Simulation summary

SrLaSi4 in I-4m2, #119 by MS-PBEl (remark: doubtful: it includes the strain energy of another functional's geometry) -> formation energy -0.45 eV/atom